DFT (PBEsol) gives Ti4La2LiNaO12 [#139] (remark: doubtful: the cell and its end members may not have kept one structure) a mixing energy relative to NaLaTi2O6 and LiLaTi2O6 in the P4/mmm structure of 0.048 meV atom⁻¹.